Q: What does harmonic transition-state theory on r²SCAN+rVV10//rev-vdW-DF2 give for RhCl₃(ads) → RhCl₂(ads) + Cl(ads) on Rh(111) at an O precoverage of 9.9 nm⁻² (cell cross-section 1.01 nm^2) (remark: the same calculation in rev-vdW-DF2 missed its lab check on clean surfaces' barriers; the layer rearranges into a higher form than its reference, and a lower one may exist; the search may have missed a lower arrangement of the layer; the slab's lower magnetic state isn't used)?
A: The log10 of the forward rate constant in s⁻¹ (200 °C) is 6.2, the log10 of the forward rate constant in s⁻¹ (300 °C) is 7.4, the log10 of the forward rate constant in s⁻¹ (400 °C) is 8.3, the log10 of the backward rate constant in s⁻¹ (300 °C, per site at unit coverages) is 9.4 and the log10 of the reaction probability per collision from the gas (300 °C, if the layer doesn't block it) is 0.0.

Task: estimate the harmonic transition-state theory on r²SCAN+rVV10//rev-vdW-DF2 result for the reaction SiH3CH3* → CH3* + SiH3* on Co/Si-terminated CoSi(100) precovered with 3.2 Me-amd per nm² (1.56 nm² cell, Me-amd: N,N'-dimethylacetamidinate) (remark: the same calculation in rev-vdW-DF2 missed its lab check on clean surfaces' barriers; it may split as it lands; the layer has a lower arrangement that the search missed; the slab's lower magnetic state isn't used).
Answer: log10 of the forward rate constant in s⁻¹ (200 °C) -1.6, log10 of the forward rate constant in s⁻¹ (300 °C) 0.9 and log10 of the forward rate constant in s⁻¹ (400 °C) 2.7

Q: What does harmonic transition-state theory on r²SCAN+rVV10//rev-vdW-DF2 give for the reaction Sc(acac)3* → Sc(acac)2* + acac* on Al/Sc-terminated Al3Sc(111) precovered with 15.3 Al per nm² (2.03 nm² cell, acac: acetylacetonate) (remark: the same calculation in rev-vdW-DF2 missed its lab check on clean surfaces' barriers; the surface itself rearranges; an adsorbed state may be short-lived; the barrier may be far too high, as the path may not begin at the reactant's lowest pose; DFT didn't follow the whole path; may be too fast, as any rise to the separated fragments isn't counted)?
A: The log10 of the forward rate constant in s⁻¹ (200 °C) is 7.3, the log10 of the forward rate constant in s⁻¹ (300 °C) is 8.4 and the log10 of the forward rate constant in s⁻¹ (400 °C) is 9.2.

Task: estimate the harmonic transition-state theory on rev-vdW-DF2 result for the dissociation of adsorbed HCOOH into adsorbed HCOO and H on C₂H₅-precovered Ru(0001) (4.9 C₂H₅ per nm²) (cell cross-section 1.02 nm^2) (remark: this method missed its lab check on clean surfaces' barriers; the layer has a lower arrangement that the search missed; the search may have missed a lower arrangement of the layer).
Answer: log10 of the forward rate constant in s⁻¹ (200 °C) 11.2, log10 of the forward rate constant in s⁻¹ (300 °C) 11.5, log10 of the forward rate constant in s⁻¹ (400 °C) 11.8 and log10 of the backward rate constant in s⁻¹ (300 °C, per site at unit coverages) 0.4

Q: What does harmonic transition-state theory on optB88-vdW//rev-vdW-DF2 give for SiH₃CH₃* → SiH₂CH₃* + H* over Ni-terminated δ-Ni₂Si(100) (axes b < a < c) in the presence of 13.4 Si per nm² (cell cross-section 1.05 nm^2) (remark: the same calculation in rev-vdW-DF2 missed its lab check on clean surfaces' barriers; the surface itself rearranges)?
A: The log10 of the forward rate constant in s⁻¹ (200 °C) is 4.4, the log10 of the forward rate constant in s⁻¹ (300 °C) is 5.7, the log10 of the forward rate constant in s⁻¹ (400 °C) is 6.6, the log10 of the backward rate constant in s⁻¹ (300 °C, per site at unit coverages) is -3.4 and the log10 of the reaction probability per collision from the gas (300 °C) is -5.4.

Task: estimate the harmonic transition-state theory on r²SCAN+rVV10//rev-vdW-DF2 result for the elementary step CH₃N(CH₃)CH₂CHNCH* + * → N(CH₃)₂* + CH₂CHNCH* on Al-terminated NiAl(100) (remark: the same calculation in rev-vdW-DF2 missed its lab check on barriers).
Answer: log10 of the forward rate constant in s⁻¹ (200 °C) 5.9, log10 of the forward rate constant in s⁻¹ (300 °C) 7.3, log10 of the forward rate constant in s⁻¹ (400 °C) 8.3 and log10 of the backward rate constant in s⁻¹ (300 °C, per site at unit coverages) -0.2

Task: estimate the harmonic transition-state theory on rev-vdW-DF2 result for AlCl₃* → AlCl₂* + Cl* over Al-terminated RuAl(100) in the presence of 1.9 PF₃ per nm² (cell cross-section 1.07 nm^2) (remark: this method missed its lab check on clean surfaces' barriers; may be too fast, as any rise to the separated fragments isn't counted).
Answer: log10 of the forward rate constant in s⁻¹ (200 °C) 7.6, log10 of the forward rate constant in s⁻¹ (300 °C) 8.5, log10 of the forward rate constant in s⁻¹ (400 °C) 9.2 and log10 of the reaction probability per collision from the gas (300 °C, if the layer doesn't block it) 0.0

Task: estimate the harmonic transition-state theory on RPBE//rev-vdW-DF2 result for the reaction Ir(MeCp)(cod)* → Ir(cyclo[C(CH2)CHCHCHCH])(cod)* + H* on Ir(211) precovered with 5.5 H per nm² (1.82 nm² cell, cod: 1,5-cyclooctadiene) (remark: an adsorbate's ring lies on the surface, and has nearly left its metal; the barrier may be far too high, as the path may not begin at the reactant's lowest pose; may be too fast, as any rise to the separated fragments isn't counted; the reactant is unbound in this method, so this means little).
Answer: log10 of the forward rate constant in s⁻¹ (200 °C) 1.7, log10 of the forward rate constant in s⁻¹ (300 °C) 3.5 and log10 of the forward rate constant in s⁻¹ (400 °C) 4.8

Q: What does harmonic transition-state theory on rev-vdW-DF2 give for WOI₃(a) → WI₃(a) + O(a) on the W(110) facet (remark: this method missed its lab check on barriers; further bonds break past the saddle)?
A: The log10 of the forward rate constant in s⁻¹ (200 °C) is 10.9, the log10 of the forward rate constant in s⁻¹ (300 °C) is 11.2 and the log10 of the forward rate constant in s⁻¹ (400 °C) is 11.4.

Task: estimate the harmonic transition-state theory on RPBE//rev-vdW-DF2 result for bond cleavage in TiCl₄* giving TiCl₃* + Cl* on Si-terminated C54-TiSi₂(111) after preadsorption of 5.9 I atoms nm⁻² (cell cross-section 1.36 nm^2) (remark: the layer has a lower arrangement that the search missed; only an estimate, as no saddle converged; may be too fast, as any rise to the separated fragments isn't counted; the reactant is unbound in this method, so this means little).
Answer: log10 of the forward rate constant in s⁻¹ (200 °C) 4.5, log10 of the forward rate constant in s⁻¹ (300 °C) 5.7 and log10 of the forward rate constant in s⁻¹ (400 °C) 6.6

Task: estimate the harmonic transition-state theory on RPBE//rev-vdW-DF2 result for the reaction Mo(N(CH3)2)4* → Mo(CH3NCH2)(N(CH3)2)3* + H* on Si-terminated tetragonal MoSi2(112).
Answer: log10 of the forward rate constant in s⁻¹ (200 °C) 1.6, log10 of the forward rate constant in s⁻¹ (300 °C) 3.6, log10 of the forward rate constant in s⁻¹ (400 °C) 5.0, log10 of the backward rate constant in s⁻¹ (300 °C, per site at unit coverages) -0.4 and log10 of the reaction probability per collision from the gas (300 °C) -18.4

Task: estimate the harmonic transition-state theory on RPBE//rev-vdW-DF2 result for the reaction Hf(MeCp)(NH2)* + H* → Hf(NH2)* + MeCpH* on Hf/N-terminated HfN(100) (MeCpH: 1-methylcyclopentadiene) (remark: only an estimate, as no saddle converged).
Answer: log10 of the forward rate constant in s⁻¹ (200 °C, per site at unit coverages) -21.6, log10 of the forward rate constant in s⁻¹ (300 °C, per site at unit coverages) -15.5, log10 of the forward rate constant in s⁻¹ (400 °C, per site at unit coverages) -11.2 and log10 of the backward rate constant in s⁻¹ (300 °C, per site at unit coverages) 6.3

Task: estimate the harmonic transition-state theory on r²SCAN+rVV10//rev-vdW-DF2 result for the reaction Zr(CH3CH(CH2)CH3)Cl3* + H* → ZrCl3* + CH3CH(CH3)CH3* on Al-terminated D023-ZrAl3(110) (remark: the same calculation in rev-vdW-DF2 missed its lab check on barriers).
Answer: log10 of the forward rate constant in s⁻¹ (200 °C, per site at unit coverages) 4.9, log10 of the forward rate constant in s⁻¹ (300 °C, per site at unit coverages) 6.4, log10 of the forward rate constant in s⁻¹ (400 °C, per site at unit coverages) 7.5 and log10 of the backward rate constant in s⁻¹ (300 °C, per site at unit coverages) 7.9

Q: What does harmonic transition-state theory on RPBE//rev-vdW-DF2 give for the reaction Mo(CH2CHCH2)Cp(CO)2* → Mo(CH2CCH2)Cp(CO)2* + H* on Mo(321) precovered with 6.6 CO per nm² (cell cross-section 1.67 nm^2) (remark: an adsorbate's ring lies on the surface, and has nearly left its metal; the barrier may be far too high, as the path may not begin at the reactant's lowest pose; may be too fast, as any rise to the separated fragments isn't counted)?
A: The log10 of the forward rate constant in s⁻¹ (200 °C) is 4.0, the log10 of the forward rate constant in s⁻¹ (300 °C) is 5.6 and the log10 of the forward rate constant in s⁻¹ (400 °C) is 6.7.

Q: What does harmonic transition-state theory on optB88-vdW//rev-vdW-DF2 give for the reaction Al(hfac)I2* → AlI2* + hfac* on Al/Cu-terminated η2-CuAl(001) (axes b < c < a) (hfac: hexafluoroacetylacetonate) (remark: the same calculation in rev-vdW-DF2 missed its lab check on barriers; DFT didn't follow the whole path)?
A: The log10 of the forward rate constant in s⁻¹ (200 °C) is 7.4, the log10 of the forward rate constant in s⁻¹ (300 °C) is 8.5, the log10 of the forward rate constant in s⁻¹ (400 °C) is 9.2, the log10 of the backward rate constant in s⁻¹ (300 °C, per site at unit coverages) is 8.9 and the log10 of the reaction probability per collision from the gas (300 °C) is 0.0.

Task: estimate the harmonic transition-state theory on r²SCAN+rVV10//rev-vdW-DF2 result for the decomposition of adsorbed Ta(CH₃O)₅(NH₂) to adsorbed Ta(CH₃O)₅(NH) and adsorbed H on the nitrogen-terminated (10-11) face of ε-TaN (remark: the same calculation in rev-vdW-DF2 missed its lab check on barriers).
Answer: log10 of the forward rate constant in s⁻¹ (200 °C) 0.8, log10 of the forward rate constant in s⁻¹ (300 °C) 2.9, log10 of the forward rate constant in s⁻¹ (400 °C) 4.4 and log10 of the backward rate constant in s⁻¹ (300 °C, per site at unit coverages) -14.7